Computed values

Crystal, Symmetry, Case, Theory, Result
triclinic ScBiS3, P-1, P-1 atomic arrangement with 58% mixed pairs, SOGGA11-X, calculated band gap 3.71 eV
tetragonal AgInGeSe4, I-4, -, HSE06, calculated minimum vertical band gap 1.935 eV; harmonic average of the effective mass of holes over crystal directions 0.519 m₀
tetragonal Pd4Ir4Si3Ge, I4mm, -, PET-OMat-S (machine-learned potential), heat of formation -0.48 eV per atom
tetragonal Ru4CuAl5, P4/mmm, -, LDA (VWN), average DOS within approximately ±0.2 eV of the Fermi level 0.607 states/eV per atom
orthorhombic La4RhLi3, Pmm2, -, HSEsol, average DOS within approximately ±0.2 eV of the Fermi level 0.760 states/eV per atom
SnPt4S3Se7, P3m1, "-2.25% biaxial strain in the (0001) plane, other dimensions held", HSE06+D3, calculated band gap 0.67 eV
hexagonal BaGe3O4, P-62c, -, PBEsol, V/N 16.6 A^3/atom
orthorhombic CdPb2ZnO4, Imm2, -, LDA, effective mass of electrons 0.29 m₀